LDA on r2SCAN+rVV10 geometries run on La dopant on the Zr site at the 180° (010) domain wall in orthorhombic Pca2_1 ZrO2, tetragonal order parameter of equal sign on both sides, polar layers in registry, charge q = -1, defect at (0, 0, 0) referred to the nonpolar parent cell, 54 Å² of wall per defect, wall moves by O shifting within its tetrahedral cation cage (remark: not checked against measurements; the wall slides freely from some places; uncorrected for its images' field, which can attract the wall; may be far too low, as this method favours a form midway through the step) finished: energy barrier for the domain wall to step through the defect in the easier direction = 0.230 eV, Ea for the wall step through the defect, harder direction = 0.283 eV
PBEsol on r2SCAN+rVV10 geometries run on Y replacing Zn at the 180° (21-30) DW in wurtzite-phase ZnO, IDB* wall with one kink per 2.5 unit cells, moving by kink propagation, q = +1, wall area per defect 89 Å² (remark: not checked against measurements; uncorrected for its images' field, which can attract the wall) finished: energy barrier for the domain wall to step through the defect in the easier direction = 0.213 eV, Ea for the wall step through the defect, harder direction = 0.215 eV, Ea for domain-wall motion past the defect (overall, easy direction) = 0.612 eV, overall energy barrier for the domain wall to pass the defect, harder direction = 0.612 eV
r2SCAN on r2SCAN+rVV10 geometries run on wurtzite AlN with a proton bonded to N at its 180° (21-30) domain wall, IDB* wall with one kink per 2.5 unit cells, moving by kink propagation, q = +1, wall area per defect 123 Å² (remark: not checked against measurements; a lower path may be missing; uncorrected for its images' field, which can attract the wall) finished: energy barrier for the domain wall to step through the defect in the easier direction = 0.993 eV, Ea for the wall step through the defect, harder direction = 0.994 eV, Ea for domain-wall motion past the defect (overall, easy direction) = 2.045 eV, overall energy barrier for the domain wall to pass the defect, harder direction = 2.111 eV
PBEsol on r2SCAN+rVV10 geometries run on Cr dopant on the Hf site at the 180° (010) domain wall in orthorhombic Pca2_1 Hf0.5Zr0.5O2, X2^- mode changes sign across the DW, polar layers unshifted (locally Pbca), [001] layered cation ordering, q = -1, site (0, 0, 0) in the nonpolar reference cell, 1 defect/53 Å² of DW, DW motion by O shifts across the cation plane (remark: not checked against measurements; uncorrected for its images' field, which can attract the wall) finished: energy barrier for the domain wall to step through the defect in the easier direction = 0.646 eV, Ea for the wall step through the defect, harder direction = 0.782 eV, Ea for domain-wall motion past the defect (overall, easy direction) = 0.872 eV, overall energy barrier for the domain wall to pass the defect, harder direction = 0.883 eV